Calculated properties

free pair of neutral boron and rhenium atoms, lowest state found, E(AB) − E(A) − E(B) by scalar-relativistic MP2 (remark: not checked against measurements; lacks spin-orbit coupling, which matters here) => interaction energy (0.7 Å apart) 188.7 eV, interaction energy (0.8 Å apart) 110.9 eV, interaction energy (0.9 Å apart) 66.36 eV, interaction energy (1 Å apart) 39.44 eV, interaction energy (1.1 Å apart) 22.60 eV, interaction energy (1.2 Å apart) 11.83 eV